Computed values

## Hf3Te2Se4 [Pm]
rev-vdW-DF2 results
formation energy: -1.16 eV/atom

## Ni3Ag6In2 intermetallic [C2/m, #12]
AM05 results
remark: doubtful: it includes the strain energy of another functional's geometry
formation energy: 0.06 eV/atom

## Ba3Ga3Mn3PdPt2 [Cm, #8]
DFT (r2SCAN) results
formation energy: -0.57 eV/atom

## Ru2CoAl3 intermetallic [P4/nmm, #129]
DFT (PBEsol) results
formation energy: -0.63 eV/atom

## Sn2TiO4 [P42/mbc]
LAK results
remark: doubtful: it includes the strain energy of another functional's geometry
formation energy: -2.31 eV/atom

## Mo4SSeTe14W4 [P1, #1]
r2SCAN+rVV10 results
formation energy: -0.26 eV/atom

## zirconium nickel gallium antimonide (Zr2Ni2GaSb) [I-42d, #122]
DFT (r2SCAN) results
formation energy: -0.80 eV/atom

## HMgN [Ama2, #40]
DFT (r2SCAN) results
formation energy: -0.72 eV/atom

## Y6In3O2 [I4/mmm]
DFT (r2SCAN) results
formation energy: -1.51 eV/atom

## SiSO [I212121]
DFT (r2SCAN) results
formation energy: -1.81 eV/atom

## hafnium tantalum niobium carbide (HfTaNb2C4) [R3m, #160]
DFT (PBEsol) results
formation energy: -0.76 eV/atom

## Sc2HfIn [P4/mmm]
r2SCAN+SOC results
formation energy: -0.29 eV/atom

## Al3Ga5SSe7 [P3m1, #156]
rVV10 results
formation energy: -0.64 eV/atom

## B2La4N2O3 [Cm, #8]
SevenNet-l3i5 (machine-learned potential) results
formation energy: -2.12 eV/atom

## Zr2In intermetallic [P63/mmc, #194]
PET-OMAD-S (machine-learned potential) results
formation energy: -0.31 eV/atom

## Ca2PtAu intermetallic [P4/mmm, #123]
hybrid DFT (HSE06) results
remark: doubtful: it includes the strain energy of another functional's geometry
formation energy: -0.82 eV/atom

## ScRu2Ge2 [I4/mmm]
hybrid DFT (HSE06) results
formation energy: -0.66 eV/atom

## SbScSe2Te [Cm, #8], isolated sheet, 1 layer thick
r2SCAN+D3(BJ) results
formation energy: -0.97 eV/atom

## FeSi-type OsSi [P213]
TM results
formation energy: -0.47 eV/atom
experiment: formation enthalpy = -65.2 kJ/mol, or -0.338 eV/atom (298 K)

## W3Mo4 [C2/m]
MACE-MPA-0 (machine-learned potential) results
formation energy: 0.00 eV/atom

## Si2CSn [Fmm2]
r2SCAN+SOC results
remark: doubtful: it includes the strain energy of another functional's geometry
formation energy: 0.39 eV/atom

## AuPd2InSn2 intermetallic [P-3m1, #164]
optPBE-vdW results
remark: doubtful: it includes the strain energy of another functional's geometry
formation energy: -0.24 eV/atom

## Mg2ZnCdS3Se [Amm2]
WC results
formation energy: -1.01 eV/atom

## As2GaIn3N2 [Cm, #8]
DFT (r2SCAN) results
formation energy: -0.15 eV/atom

## BiGeTe3 [P21/m, #11], isolated sheet, 1 layer thick
r2SCAN+rVV10 results
formation energy: -0.03 eV/atom

## Ti2W2CrMoCo10 [Imm2]
DFT (r2SCAN) results
remark: doubtful: it includes the strain energy of another functional's geometry
formation energy: 0.08 eV/atom

## ClFH4K6 [C2/m, #12]
DFT (r2SCAN) results
formation energy: -1.03 eV/atom

## zirconium titanium vanadium nitride (Zr2Ti3VN8) [Cm, #8]
r2SCAN+D3(BJ) results
formation energy: -1.70 eV/atom

## Sc2CoAs [Amm2]
PET-OMat-S (machine-learned potential) results
formation energy: -0.80 eV/atom

## Ir12Ni3Ru intermetallic [Immm, #71]
PET-OMat-S (machine-learned potential) results
formation energy: 0.00 eV/atom

## calcium silver bismuth antimonide (Ca4Ag16Bi3Sb) [P-43m, #215]
DFT (r2SCAN) results
formation energy: -0.24 eV/atom

## Ru2Ni3Al5 intermetallic [Cmmm, #65]
DFT-LDA results
remark: doubtful: it includes the strain energy of another functional's geometry
formation energy: -0.68 eV/atom